Simulation summary

RuNi3La2Si4 (space group #115); DFT (r2SCAN); real part of the dielectric constant at a wavelength of 633 nm 2.0; optical dielectric constant (imaginary part, 633 nm) 17
SrZn2Al (space group Cmcm); DFT (r2SCAN); real part of the dielectric constant at a wavelength of 633 nm -1.6; optical dielectric constant (imaginary part, 633 nm) 18
Al8Zn5Mo (space group #119); DFT (r2SCAN); real part of the dielectric constant at a wavelength of 633 nm 3.9; optical dielectric constant (imaginary part, 633 nm) 39
AuPt2Mn (space group #123); DFT (r2SCAN); real part of the dielectric constant at a wavelength of 633 nm 5.4; optical dielectric constant (imaginary part, 633 nm) 33
Al2MgY3 (space group #164); DFT (r2SCAN); real part of the dielectric constant at a wavelength of 633 nm 1.4; optical dielectric constant (imaginary part, 633 nm) 28
La3Pt4Zn4 (space group Immm); DFT (r2SCAN); real part of the dielectric constant at a wavelength of 633 nm -3.7; optical dielectric constant (imaginary part, 633 nm) 17
Ru2MgSi (space group #63); DFT (r2SCAN); real part of the dielectric constant at a wavelength of 633 nm -1.9; optical dielectric constant (imaginary part, 633 nm) 22
La2GeP (space group #63); r2SCAN+rVV10; real part of the dielectric constant at a wavelength of 633 nm 8.5; optical dielectric constant (imaginary part, 633 nm) 10